First-principles data

monoclinic hafnia, Al at the Hf position neighboring Ti at the Hf position, charge 0, spin 1/2, about C1 symmetry, nucleus: O with 3 Hf at 2.02 to 2.16 Å, 2.97 Å from the atom with the most spin; r²SCAN on HSE06 geometries (remark: a lower, rearranged state exists; in a test radical the isotropic part was over 25% off the all-electron value); isotropic ¹⁷O hyperfine constant A_iso -4.44 MHz; anisotropic part b of the ¹⁷O hyperfine interaction (A∥ = a_iso + 2b) -4.72 MHz
tetragonal STO [No. 140], Os at the Ti position, charge 0, spin 1, about C1 symmetry, nucleus: O with 1 Ti at 1.89 Å, 1 Os at 2.00 Å and 3 Sr at 2.74 to 2.80 Å, 2.0 Å from the atom with the most spin; PBEsol on HSE06 geometries (remark: some of the distortion may be the host's own); isotropic ¹⁷O hyperfine constant A_iso 0.60 MHz; anisotropic part b of the ¹⁷O hyperfine interaction (A∥ = a_iso + 2b) -2.39 MHz; electric quadrupole interaction constant eQV_zz/h of O-17 -3.23 MHz; atomic spin population (Voronoi partitioning) 0.049 electrons
HZO [No. 7], Al at the Hf position neighboring W at the Hf position, polar orthorhombic phase, Hf and Zr in alternate (001) planes, charge -2, spin 3/2, about C1 symmetry, nucleus: O with 1 Al at 1.87 Å and 2 Zr at 2.01 to 2.15 Å, 3.06 Å from the atom with the most spin; r²SCAN on HSE06 geometries (remark: in a test radical the isotropic part was over 25% off the all-electron value); isotropic ¹⁷O hyperfine constant A_iso -5.50 MHz; anisotropic part b of the ¹⁷O hyperfine interaction (A∥ = a_iso + 2b) -1.40 MHz
α-quartz silica [No. 154], Ga at the Si position neighboring Mg at the Si position, charge 0, spin 1/2, about C1 symmetry, nucleus: O with 1 O at 1.33 Å and 1 Si at 1.72 Å, 1.33 Å from the atom with the most spin; PBEsol on HSE06 geometries; isotropic ¹⁷O hyperfine constant A_iso -12.4 MHz; anisotropic part b of the ¹⁷O hyperfine interaction (A∥ = a_iso + 2b) -59.7 MHz; electric quadrupole interaction constant eQV_zz/h of O-17 -12.7 MHz; atomic spin population (Voronoi partitioning) 0.340 electrons
magnesium oxide, Ga at the Mg position neighboring Ga at the Mg position, charge +1, spin 1/2, about C2v symmetry, nucleus: O with 1 Ga at 2.07 Å and 5 Mg at 2.09 to 2.13 Å, 2.07 Å from the atom with the most spin, mean of 2 alike; DFT-HSE06 (remark: this charge is never the stable one); isotropic ¹⁷O hyperfine constant A_iso -114 MHz; anisotropic part b of the ¹⁷O hyperfine interaction (A∥ = a_iso + 2b) -9.73 MHz; electric quadrupole interaction constant eQV_zz/h of O-17 -1.68 MHz; EFG asymmetry (Vxx − Vyy)/Vzz 0.10; atomic spin population (Voronoi partitioning) 0.067 electrons; site-projected net spin of s character (PAW sphere) 0.012 electrons
monoclinic zirconium dioxide [No. 14], F at the O position neighboring Ti at the Zr position, charge 0, spin 1/2, on the O site with 3 Zr at a mean 2.09 Å, about C1 symmetry, nucleus: O with 2 Zr at 2.05 to 2.06 Å and 1 Ti at 2.08 Å, 2.08 Å from the atom with the most spin; r²SCAN on HSE06 geometries (remark: in a test radical the isotropic part was over 25% off the all-electron value); isotropic ¹⁷O hyperfine constant A_iso 2.47 MHz; anisotropic part b of the ¹⁷O hyperfine interaction (A∥ = a_iso + 2b) -0.88 MHz
alpha-aluminum oxide, N at the O position neighboring Zr at the Al position, charge +1, spin 1/2, about C1 symmetry, nucleus: O with 4 Al at 1.87 to 2.00 Å, 2.73 Å from the atom with the most spin; DD-PBE0 on HSE06 geometries; isotropic ¹⁷O hyperfine constant A_iso -4.58 MHz; anisotropic part b of the ¹⁷O hyperfine interaction (A∥ = a_iso + 2b) -3.12 MHz; electric quadrupole interaction constant eQV_zz/h of O-17 2.32 MHz; atomic spin population (Voronoi partitioning) 0.016 electrons
β-gallium(III) oxide, K at the Ga position, charge +1, spin 3/2, on the Ga site with 4 O at a mean 1.84 Å, about C1 symmetry, nucleus: O with 3 Ga at 1.86 to 2.05 Å, 5.41 Å from the atom with the most spin; r²SCAN on HSE06 geometries (remark: a lower, rearranged state exists; in a test radical the isotropic part was over 25% off the all-electron value); isotropic ¹⁷O hyperfine constant A_iso -20.2 MHz; anisotropic part b of the ¹⁷O hyperfine interaction (A∥ = a_iso + 2b) -13.0 MHz
rutile germania [No. 136], Au at the Ge position, charge 0, spin 1/2, about C2h symmetry, nucleus: O with 2 Ge at 1.82 to 1.84 Å and 1 Au at 2.10 Å, 2.1 Å from the atom with the most spin, mean of 2 alike; PBEsol on HSE06 geometries; isotropic ¹⁷O hyperfine constant A_iso -83.6 MHz; anisotropic part b of the ¹⁷O hyperfine interaction (A∥ = a_iso + 2b) -31.0 MHz; electric quadrupole interaction constant eQV_zz/h of O-17 8.42 MHz; atomic spin population (Voronoi partitioning) 0.188 electrons
zircon-type hafnium silicate, La at the Hf position neighboring an O monovacancy, charge 0, spin 1/2, about Cs symmetry, nucleus: O with 1 Si at 1.62 Å and 2 Hf at 2.13 to 2.29 Å, 1.62 Å from the atom with the most spin, mean of 2 alike; PBEsol on HSE06 geometries (remark: this charge is never the stable one); isotropic ¹⁷O hyperfine constant A_iso -29.1 MHz; anisotropic part b of the ¹⁷O hyperfine interaction (A∥ = a_iso + 2b) -9.81 MHz; electric quadrupole interaction constant eQV_zz/h of O-17 -2.79 MHz; atomic spin population (Voronoi partitioning) 0.061 electrons